Calculated properties

bilayer of GaSe-type GaInS2 (S-In-Ga-S from the bottom) on GaSe midway between AbbA BccB and AbbA CaaC stacking, site order bottom to top, uppercase = anion, coherently strained layers
functional: rev-vdW-DF2
remark: not checked against measurements; sensitive to the choice of valence shells
E_rel (reference: AbbA BccB stacking): 13.88 meV per unit cell
interlayer spacing d (between the facing atomic planes): 3.215 Å

amorphous HfO2 with 6.7 OH per nm², Si atom (bonded to 4 Br, and to 2 O of the surface) of intact adsorbed SiBr4, coverage 0.84 per nm²
functional: r²SCAN on r²SCAN+rVV10 geometries
remark: one small patch, and a learned potential made the glass; at best metastable, as a reacted form is lower
net Bader charge of the silicon atom in the ground state: 2.72 e
final-state partial charge on Si from Bader analysis, including the charge of the core hole: 1.94 e
Bader electrons gained by the adsorbate upon core-hole creation (overestimates the charge transfer): 0.37